r2SCAN run on 4H-stannic sulfide, Sn-site Li (LiSn), site fraction 1/8 finished: total spin magnetic moment of the cell = 3 μ_B, largest single-site spin moment (m_max) = 0.308 μ_B
LDA run on Al₄InAs₂Sb₃ (No. 160), As-site S (SAs) (site 1 of 2), 12.5% S-doped (remark: doubtful: the moment doesn't fit the electron count, so bands are partly filled on this k-mesh) finished: total spin magnetic moment of the cell = 0.502 μ_B, largest single-site spin moment (m_max) = 0.030 μ_B
TASK run on K2NiF4-type calcium orthosilicate, Si-site vanadium, site fraction 1/9 finished: total spin magnetic moment of the cell = 1 μ_B, largest single-site spin moment (m_max) = 1.021 μ_B
PBEsol+SOC run on NaLa₂FeO₆ (sodium lanthanum iron oxide) (No. 148), Fe-site Mn (MnFe), site fraction 1/4 finished: total spin magnetic moment of the cell = 10.96 μ_B, largest single-site spin moment (m_max) = 2.321 μ_B, magnitude of the largest atomic orbital magnetic moment = 0.051 μ_B